Calculated properties

crystal & theory & remark & result \\
\hline
surface reaction Mo(CH$_{3}$)I$_{3}$(ads) + H(ads) → MoI$_{3}$(ads) + CH$_{4}$(ads) on Mo(110) & harmonic transition-state theory on rev-vdW-DF2 & this method missed its lab check on barriers; a bond is so stretched that an adsorbate may be little more than its pieces; the path may rise further; only an estimate, as no saddle converged & log10 of the site-normalized backward rate constant in s⁻¹ at unit coverages, 300 °C 4.8 \\
the reaction SiI3* → SiI2* + I* on Si-terminated tetragonal MoSi2(112) & harmonic transition-state theory on optB88-vdW//rev-vdW-DF2 & the same calculation in rev-vdW-DF2 missed its lab check on barriers; a pose with a barely broken bond is lower & log10 of the site-normalized backward rate constant in s⁻¹ at unit coverages, 300 °C 6.8 \\
Ru(cyclo-C(CH$_{2}$CH$_{2}$)CHCHCHCHCH)(CH$_{2}$CHCHCH$_{2}$)* → Ru(CH$_{2}$CHCHCH$_{2}$)* + cyclo-C(CH$_{2}$CH$_{2}$)CHCHCHCHCH* on Ru(10$\bar{1}$5) & harmonic transition-state theory on r2SCAN+rVV10//rev-vdW-DF2 & the same calculation in rev-vdW-DF2 missed its lab check on barriers; the barrier may be too low, as DFT didn't follow the whole path & log10 of the site-normalized backward rate constant in s⁻¹ at unit coverages, 300 °C 6.1 \\
formation of SiH$_{2}$F* and an adsorbed fluorine atom from SiH$_{2}$F$_{2}$* on silicon-terminated C49-type TiSi$_{2}$(021) (Miller indices for a < c < b) & harmonic transition-state theory on RPBE//rev-vdW-DF2 & - & log10 of the site-normalized backward rate constant in s⁻¹ at unit coverages, 300 °C 1.4; log10 γ at 300 °C, γ = reaction probability per gas-surface collision -14.1 \\
*CH$_{3}$F → *CH$_{3}$ + *F over Rh(111) & harmonic transition-state theory on RPBE//rev-vdW-DF2 & only an estimate, as no saddle converged & log10 of the site-normalized backward rate constant in s⁻¹ at unit coverages, 300 °C 1.5; log10 γ at 300 °C, γ = reaction probability per gas-surface collision -15.2 \\